Crystal  Space group  System  Theory  Remark  Result
3C-silicon carbide  -  Mo(Si), charge +2, no free-carrier scattering, 1e20 defects/cm³  PBEsol (partly with r2SCAN force constants) + T-matrix and Boltzmann transport  the same calculation in r2SCAN missed its lab check on dopants that give free carriers; may not be converged in the phonon mesh; from a small supercell, whose images affect the defect strongly  lattice thermal conductivity at 300 K (with only the defect's mass change) 213 W/(m K)
monoclinic InGaZnO4 (IGZO)  P2/m, #10  nearest-neighbor N(O)–v(O) pair, Ga and Zn ordered in rows, charge -1, C1 symmetry, local vibrational mode: the only one, mainly a stretch of Ga-N  PBEsol at r2SCAN's lattice  its lab check passed, but had no case like this  harmonic wavenumber 733 cm-1
wurtzite aluminum nitride  -  C(i), charge +3, spin 1/2, about C3v symmetry, nucleus: Al with 4 N at 1.87 to 1.92 Å, 3.94 Å from the atom with the most spin, mean of 3 alike  HSE06  this charge is never the stable one; a lower, rearranged state exists  quadrupole coupling eQVzz/h of ²⁷Al 4.00 MHz; field-gradient asymmetry η 0.59; net spin on the atom (in its Voronoi cell) 0.002 electrons
cubic Ni (nickel)  Fm-3m, #225  Cd solute atom at the (100) surface, unreconstructed, with the step along [011], on the vicinal (9 -1 1) surface with terraces 11.0 Å wide, one Cd per 7.3 Å of step, with Cd in place of a top-layer Ni atom in the terrace's middle  r2SCAN+rVV10 on rescaled PBEsol geometries  -  magnetic moment of Cd 0.0 μB
Ni(cyclo[CCHCHCHCH])(CH2CHCH2) adsorbed on Ni/Si-terminated NiSi(111)  -  -  RPBE//rev-vdW-DF2  the same calculation in rev-vdW-DF2 missed its lab check  formation energy (against Ni(s), CH4(g) and H2(g)) 9.30 eV
cubic Si (silicon)  Fd-3m, #227  O interstitial at the perfect screw (0°) dislocation, Burgers vector 1/2⟨110⟩, line along ⟨110⟩, core structure: glide set, reconstructed with a double period, one defect per 15.4 Å of line  r2SCAN  -  distance from O to its nearest atom (at the core, charge 0) 1.67 Å; Löwdin charge of O (at the core, charge 0) -0.79 e; distance of its best site from the core's centre (charge 0) 0.4 Å; excess Voronoi volume of its best site in the clean core (charge 0) 2.9 %
pair of neutral La and Au atoms in vacuum  -  lowest electronic state found, relative to the separate atoms  scalar-relativistic PBE0  not checked against measurements  interaction energy (1.5 Å apart) 34.28 eV; interaction energy (1.6 Å apart) 21.42 eV; interaction energy (1.8 Å apart) 7.605 eV; interaction energy (2 Å apart) 1.443 eV; interaction energy (2.2 Å apart) -1.279 eV; interaction energy (2.4 Å apart) -2.562 eV
SiBrI + Cl⁺ + 2e⁻ channel in the electron ionization of gas-phase SiClBrI  -  -  B2GP-PLYP-D3(BJ)//ωB97X-D3(BJ)  not checked against measurements  thermochemical threshold energy at 0 K 15.80 eV
beta-gallium oxide  C2/m, #12  nearest-neighbor S(O)–O(i) pair, charge 0, on the O site with 3 Ga at 1.84 to 1.94 Å  r2SCAN  -  Bader charge of O (one atom 3.0 Å from the defect's centre) -1.31 e; Bader charge of Ga (one atom 3.1 Å from the defect's centre) 2.00 e; Bader charge of O (one atom 3.2 Å from the defect's centre) -1.30 e; Bader charge of O (mean over 2 atoms 3.6 Å from the defect's centre) -1.30 e
gaseous TaCl4(NMe2)  -  name: tetrachloro(dimethylamido)tantalum  ωB97M-V//ωB97X-D3(BJ)  -  change in the cation's energy on relaxing from the neutral's geometry -1.17 eV; change in the anion's energy on relaxing from the neutral's geometry -0.31 eV
amorphous SiOCN with 11 at.% H (Si40O40N18C10H14 model)  -  reaction Si-N + HCl → Si-Cl + H-N of one molecule with one Si-N bond, at one 1.72 Å bond picked for a low transition state, with the attacked Si bonded to 1 O and 3 N, and the leaving N to 1 H and 2 Si at angles of 116° and 116° to the bond  r2SCAN+rVV10  the glass is a bond-switching model; the attacked bond doesn't fully break  zero-point correction to the reaction energy (from the free gas and the empty glass) 0.19 eV
3-atom W cluster on bare WC(0001), ending in W  -  lowest heaped or upright form  r2SCAN+rVV10  -  shortest W-W distance within the cluster 2.29 Å; shortest distance to a surface W atom 2.55 Å; net Bader charge on the cluster -0.15 e; net Hirshfeld spin moment on the cluster 0.2 μB; adhesion energy against the free cluster frozen in this shape (positive if bound) 8.19 eV
aqueous conversion of [Cd(NH2OH)2(H2O)5]²⁺ (distorted pentagonal bipyramidal, singlet, ligand bound by 1 O on N and 1 amine N, protonated at O on N and amine N) to [Cd(NH2OH)2(H2O)4]²⁺ (octahedral, singlet, ligand bound by 2 amine N, protonated at O on N ×2)  -  balanced by liquid water; ligand, in any protonation state: hydroxylamine  r2SCAN-D4/SMD//B3LYP-D4 with no outer waters  not checked against measurements  standard Gibbs energy change at 25 °C 3.5 kJ/mol
amorphous In-Ga-Zn-O (In:Ga:Zn = 1:3:2)  -  Zn atom (bonded to 4 O; 2.55 Å from the defect) at interstitial H (charge +1; as a hydroxyl; nearest metals Zn at 2.2 Å, Zn at 2.4 Å, Ga at 2.4 Å, Zn at 2.5 Å and Zn at 2.5 Å)  r2SCAN  not checked against measurements; a learned potential made the glass; without the cell's charged background, about 0.2 eV higher per unit of positive charge; with the core hole its sign may differ  initial-state Zn 1s binding-energy shift (relative to its element's mean in the defect-free film) 0.32 eV; initial-state Zn 1s binding-energy shift (relative to the same atom without the defect) 0.43 eV
ionizing electron–Rh(CO)4 collision producing Rh(CO)3 + CO⁺ + 2e in the gas phase  -  -  B2GP-PLYP-D3(BJ)//ωB97X-D3(BJ)  not checked against measurements  thermochemical threshold energy at 0 K 15.07 eV
reaction between adsorbed NH3 and one chlorine adatom yielding surface-bound NH2 and HCl on the Si-terminated (011) face of PtSi (axes chosen so that b < a < c)  -  -  RPBE//rev-vdW-DF2  -  activation barrier from the separately adsorbed reactants 1.30 eV